First-principles data

DFT-r2SCAN predicts that TaNbSe5 [Pm] has a mean distance from the Se site to its first shell of neighbours of 2.533 Å.